Simulation summary

uncovered (110) face of molybdenum, C atom (bonded to 3 H and C; C-C 1.51 Å) of intact adsorbed Ru(EtCp)2, coverage 0.89 per nm² by r2SCAN+rVV10 (remark: partly dissociated, with a bond stretched by over 18%) -> shortest C-H bond distance 1.09 Å, max. C-H bond distance 1.11 Å, vertical position with respect to the top non-H surface atom prior to adsorption 3.2 Å
β-Si₃N₄(0001) surface with 6.0 NH₂ and 6.0 NH groups per nm², C atom (in a molecule with no bond to the surface; bonded to 3 H and N; one of 6 alike) of intact adsorbed ZrCp(NMe2)3, coverage 0.67 per nm² by r2SCAN+rVV10 -> shortest C-H bond distance 1.09 Å, max. C-H bond distance 1.10 Å, internuclear distance of the carbon-nitrogen bond 1.45 Å, vertical position with respect to the top non-H surface atom prior to adsorption 2.5 Å
bare TiN(100), C atom (in C2H6N; bonded to 3 H and N; one of 2 alike) of the adsorbed product of the step W(NtBu)2(NMe2)2 → W(NtBu)2(NMe2)* + NMe2*, coverage 0.86 per nm² by r2SCAN+rVV10 (remark: the product may have lower forms) -> shortest C-H bond distance 1.09 Å, max. C-H bond distance 1.11 Å, internuclear distance of the carbon-nitrogen bond 1.44 Å, vertical position with respect to the top non-H surface atom prior to adsorption 3.0 Å
non-crystalline SiO₂ carrying 4.1 fluorine atoms per nm² of surface, C atom (bonded to 3 H and N; one of 6 alike) of intact adsorbed HfCp(NMe2)3, coverage 0.69 per nm² by r2SCAN+rVV10 (remark: one small patch, and a learned potential made the glass; the surface is metastable, as it has a lower form) -> shortest C-H bond distance 1.09 Å, max. C-H bond distance 1.10 Å, internuclear distance of the carbon-nitrogen bond 1.44 Å, vertical position with respect to the top non-H surface atom prior to adsorption 2.1 Å
GaN(0001) surface with 3/4 of the topmost Ga atoms terminated by OH and the remaining 1/4 by H₂O, C atom (in C2H6Al; bonded to 3 H and Al; one of 2 alike) of the adsorbed product of the step O-H* + AlMe3 → O-AlMe2* + CH4, coverage 0.95 per nm² by r2SCAN+rVV10 (remark: the slab has an unscreened polarization field; the surface is metastable, as it has a lower form; the product may have lower forms) -> shortest C-H bond distance 1.09 Å, max. C-H bond distance 1.10 Å, internuclear distance of the carbon-aluminum bond 1.96 Å, vertical position with respect to the top non-H surface atom prior to adsorption 2.5 Å
bare Co(0001), C atom (bonded to 2 H, O and C) of intact adsorbed BuOH, coverage 1.19 per nm² by r2SCAN+rVV10 -> shortest C-H bond distance 1.09 Å, max. C-H bond distance 1.10 Å, internuclear distance of the carbon-oxygen bond 1.45 Å, internuclear distance of the carbon-carbon bond 1.51 Å, vertical position with respect to the top non-H surface atom prior to adsorption 3.2 Å
hydroxylated wurtzite ZnO(0001), with 5.6 bridging OH per nm², C atom (bonded to 3 H and N; C-N 1.46 Å; one of 4 alike) of intact adsorbed Hf(NMe2)4, coverage 0.92 per nm² by r2SCAN+rVV10 (remark: the slab has an unscreened polarization field; a bond of the surface opens) -> shortest C-H bond distance 1.09 Å, max. C-H bond distance 1.11 Å, vertical position with respect to the top non-H surface atom prior to adsorption 1.3 Å
clean Si(100)-p(2×2) surface with asymmetric dimers, C atom (bonded to 3 H and C; one of 6 alike) of intact adsorbed SiH2(NHtBu)2, coverage 0.42 per nm² by r2SCAN+rVV10 (remark: at best metastable, as a reacted form is lower) -> shortest C-H bond distance 1.09 Å, max. C-H bond distance 1.10 Å, internuclear distance of the carbon-carbon bond 1.53 Å, vertical position with respect to the top non-H surface atom prior to adsorption 2.2 Å